Simulation summary

GGA-PBE run on SrSc2HfO6 [#123] finished: CBM effective mass = 0.65 m_0